First-principles data

| Compound | Symmetry | measured | Method | Result |
|---|---|---|---|---|
| Fe3Co4H | I4/mmm | - | PBE | mass per unit volume 8.18 g cm⁻³; decomposition energy (negative if stable) 55 meV atom⁻¹; cohesion energy 4.63 eV atom⁻¹; electronic DOS g(E_F) 0.71 per eV per atom |
| CaLaOsAl | R3m | - | r²SCAN | mass per unit volume 5.51 g cm⁻³; cohesion energy 4.64 eV atom⁻¹; electronic DOS g(E_F) 0.478 per eV per atom |
| Ag9Cu8Ga21O36 | P-3m1 | - | r²SCAN | mass per unit volume 6.81 g cm⁻³; decomposition energy (negative if stable) 62 meV atom⁻¹; cohesion energy 4.47 eV atom⁻¹; electronic DOS g(E_F) 0.08 per eV per atom |
| HfBeAs | P4/nmm | - | r²SCAN | mass per unit volume 9.46 g cm⁻³; cohesion energy 4.71 eV atom⁻¹; electronic DOS g(E_F) 0.402 per eV per atom |
| SrZnCl4 | I41/a | - | rev-vdW-DF2 | mass per unit volume 3.24 g cm⁻³; decomposition energy (negative if stable) -5 meV atom⁻¹ |
| CuIn2Ge2P5 | C2 | - | r²SCAN | mass per unit volume 4.57 g cm⁻³; decomposition energy (negative if stable) 28 meV atom⁻¹; cohesion energy 3.55 eV atom⁻¹ |
| NaSc(SeO3)2 | Pnma | - | r²SCAN | mass per unit volume 3.73 g cm⁻³; decomposition energy (negative if stable) -34 meV atom⁻¹; cohesion energy 4.58 eV atom⁻¹ |
| NaSrP | P-62m | - | r²SCAN | mass per unit volume 3.10 g cm⁻³; decomposition energy (negative if stable) -82 meV atom⁻¹ |
| ScTiAl3C4 | P63mc | - | r²SCAN | mass per unit volume 3.63 g cm⁻³; decomposition energy (negative if stable) 84 meV atom⁻¹; cohesion energy 6.07 eV atom⁻¹; electronic DOS g(E_F) 0.11 per eV per atom |
| LiBaAuBiP | P4/nmm | - | r²SCAN | mass per unit volume 7.82 g cm⁻³; decomposition energy (negative if stable) 30 meV atom⁻¹; cohesion energy 3.33 eV atom⁻¹; electronic DOS g(E_F) 0.18 per eV per atom |
| chalcostibite copper antimony disulfide | - | density = 5.011 g/cm³ (chalcostibite, calculated from X-ray cell) | r²SCAN | mass per unit volume 4.93 g cm⁻³; cohesion energy 3.41 eV atom⁻¹ |
| CdCl (cadmium monochloride) | Immm | - | r2SCAN+rVV10 | mass per unit volume 4.40 g cm⁻³; decomposition energy (negative if stable) 74 meV atom⁻¹; cohesion energy 2.32 eV atom⁻¹ |
| Rb2GeIBr3 | Cm | - | r²SCAN | mass per unit volume 3.70 g cm⁻³; decomposition energy (negative if stable) 13 meV atom⁻¹; cohesion energy 2.86 eV atom⁻¹ |
| Cd3PI3 | Pm | - | r2SCAN+rVV10 | mass per unit volume 5.02 g cm⁻³; decomposition energy (negative if stable) 12 meV atom⁻¹; cohesion energy 2.20 eV atom⁻¹ |
| La4OsBr4 | C2/c | - | r²SCAN | mass per unit volume 5.80 g cm⁻³; cohesion energy 4.74 eV atom⁻¹ |
| TlNbWO6 | R3m | - | r²SCAN | mass per unit volume 7.60 g cm⁻³; decomposition energy (negative if stable) 105 meV atom⁻¹; cohesion energy 5.97 eV atom⁻¹ |